| Compound | Symmetry | Functional | Result | measured |
|---|---|---|---|---|
| chalcopyrite AGS | - | HSE06 | calculated band-gap energy 2.25 eV | band gap = 2.7 eV (chalcopyrite, 298 K) |
| BaSn(BO3)2 | R-3 | HSE06 | calculated band-gap energy 5.72 eV | - |
| α-aluminium oxide | #167 | an independent-particle absorption spectrum (r²SCAN, shifted to HSE06's gap) | threshold energy hν for an absorption coefficient of 1 per micron 8.14 eV; electronic contribution to the relative permittivity at the independent-particle level 2.92; static birefringence Δn (IPA) 0.010; independent-particle refractive index in the long-wavelength limit 1.71; double refraction at 589 nm (if that is longer than the direct-gap wavelength) 0.010; refractive index at 589 nm (for photon energies below the direct gap) 1.72 | electronic permittivity = 3.1 (single crystal, 300 K), size of the birefringence = 0.008 (corundum, single crystal, visible), refractive index = 1.76 (corundum, average value) |
| ditin trioxide | #148 | r²SCAN | heat of formation -1.62 eV atom⁻¹ | - |